Compound	Space group	System	Method	Result
InAl2Sb3	P3m1	-	PBEsol+SOC	hole conductivity effective mass (directional harmonic mean) 0.072 mₑ
N4NbO4Ta3	Cm, No. 8	-2% biaxial strain in the (100) plane	r2SCAN	volume 13.3 A^3/atom
Bi2Pb4S5Te2	R-3m, No. 166	-	LDA	volume 27.1 A^3/atom
Bi2S3	-	two-dimensional crystal	LAK	IP 6.83 eV